DFT results

| crystal | symmetry | case | functional | result |
|---|---|---|---|---|
| NiAuSn | I4/mmm | - | MACE-MPA-0 (machine-learned potential) | shear modulus (Hill average) 19.87 GPa; Young's modulus (Hill average) 55.61 GPa; elastic constant C11 122.8 GPa; elastic constant C12 61.88 GPa; elastic constant C13 80.47 GPa; elastic constant C33 151.9 GPa |
| NiCu₃In₂ | P3̄m1 | - | TM | energy of formation -0.04 eV/atom |
| MnZrF6 | Fm-3m | on the lattice of MnTiF6 | AM05 | net moment 0.62 μB/atom |
| LiGeP | R3m | - | OFR2 | volume 18.5 Å³/atom |